Computed values

LAK on r²SCAN geometries run on amorphous InGaZnO4 of low density (5.24 g/cm³), O atom (bonded to 2 In, 1 Ga and 1 Zn; 3.97 Å from the defect) at interstitial H (charge +1; as a hydroxyl; nearest metals Zn at 2.5 Å, Zn at 2.6 Å, Zn at 2.6 Å, In at 2.7 Å and In at 3.2 Å) (remark: such values missed their lab check; a learned potential made the glass; includes a lasting rearrangement of the glass) finished: ¹⁷O quadrupole coupling constant (C_Q) = 3.59 MHz